Within DFT-r2SCAN, a (0001) surface slab of Mg2CuAl (slab thickness of about 13 Å, indexed in the ordered cell, Mg atoms nearest the surface replaced with Cd) is found to have a density of states within about 0.2 eV of the Fermi energy of 0.344 states/eV per atom.